Simulation summary

| formula | space group | system | functional | result |
|---|---|---|---|---|
| NbNi | P4/mmm | - | PBEsol+DMFT | largest local d moment surviving at long times in the paramagnet 0.111 μ_B; highest instantaneous on-site magnetic moment of the d electrons 1.744 μ_B; quasiparticle mass renormalization 1.265 |
| TiWMoCo | Imm2 | - | PBEsol+DMFT | largest local d moment surviving at long times in the paramagnet 0.468 μ_B; highest instantaneous on-site magnetic moment of the d electrons 1.728 μ_B; quasiparticle mass renormalization 1.414 |
| WCr2 | Fd-3m | - | PBEsol+DMFT | largest local d moment surviving at long times in the paramagnet 0.268 μ_B; highest instantaneous on-site magnetic moment of the d electrons 1.939 μ_B; quasiparticle mass renormalization 1.176 |
| Cr2Ir2CoNi | P-1 | 2 + 2 superlattice | PBEsol+DMFT | largest local d moment surviving at long times in the paramagnet 0.299 μ_B; highest instantaneous on-site magnetic moment of the d electrons 2.068 μ_B; quasiparticle mass renormalization 1.347 |
| W2Co5Ir5 | Pmmm | 1 + 1 superlattice | PBEsol+DMFT | largest local d moment surviving at long times in the paramagnet 0.357 μ_B; highest instantaneous on-site magnetic moment of the d electrons 1.508 μ_B; quasiparticle mass renormalization 1.423 |
| CrFeCoRu | I-4m2 | 1 + 1 superlattice | PBEsol+DMFT | largest local d moment surviving at long times in the paramagnet 0.836 μ_B; highest instantaneous on-site magnetic moment of the d electrons 2.053 μ_B; quasiparticle mass renormalization 1.712 |
| ordered Zr0.5Ti0.5MnCo | Imm2 | 1 + 1 superlattice | PBEsol+DMFT | largest local d moment surviving at long times in the paramagnet 0.758 μ_B; highest instantaneous on-site magnetic moment of the d electrons 2.145 μ_B; quasiparticle mass renormalization 1.655 |
| ordered MnFe2Si0.5Ge0.5 | P4/mmm | 2 + 2 superlattice | PBEsol+DMFT | largest local d moment surviving at long times in the paramagnet 2.331 μ_B; highest instantaneous on-site magnetic moment of the d electrons 2.840 μ_B |